Computed values

## tetragonal Na$_{3}$SrAu (space group P4mm, No. 99)
r2SCAN+rVV10 results
calculated density: 3.57 g/cm³
energy relative to competing phases: 70 meV atom⁻¹
E$_{coh}$: 2.07 eV/atom
total DOS at the Fermi energy: 0.47 per eV per atom

## tetragonal BaNH (space group I4mm, No. 107)
r2SCAN+rVV10 results
cell volume per atom: 17.1 A^3/atom

## monoclinic Nb$_{2}$O$_{5}$ (space group Cm, No. 8), spin polarization neglected
r²SCAN results
theoretical band-gap energy: 2.63 eV
expt.: Nb2O5 (phase not stated): band gap 3.4 eV (n-type)

## tetragonal Ba$_{2}$NF (space group I4$_{1}$/amd, No. 141)
r²SCAN results
net magnetic moment μ: 0.00 μ_B/atom

## orthorhombic K$_{2}$PtH$_{2}$ (space group Fddd, No. 70)
r²SCAN results
net magnetic moment μ: 0.00 μ_B/atom

## monoclinic Na$_{4}$LiIO$_{6}$ (space group C2/m, No. 12)
r²SCAN results
calculated density: 3.82 g/cm³
energy relative to competing phases: 5 meV atom⁻¹
E$_{coh}$: 3.52 eV/atom

## monoclinic In$_{2}$AlAsTe$_{3}$ (space group Pm, No. 6)
GGA-PBE results
cell volume per atom: 33.6 A^3/atom

## monoclinic NaGaI$_{3}$Br (space group P2$_{1}$/c, No. 14)
G0W0 with spin-orbit coupling results
theoretical band-gap energy: 4.67 eV